crystal & symmetry & case & method & remark & single-mode anharmonic fundamental ν$_{01}$ [1/cm] & anharmonic first-overtone frequency [1/cm] & anharmonically corrected fundamental band position after H-to-D exchange [1/cm] & anharmonic H/D frequency ratio & (ν$_{anh}$ − ν$_{harm}$)/ν$_{harm}$ [%] \\
\hline
HfO$_{2}$ & Pca2$_{1}$, orthorhombic & oxygen self-interstitial complexed with an interstitial hydrogen atom, charge +1, at a 3-fold site of O, C1 symmetry, local vibrational mode: the highest of 4, mainly a stretch of O-H & r2SCAN meta-GGA & the structure may be metastable in r2SCAN & 3429 & 6654 & 2533 & 1.354 & -5.3 \\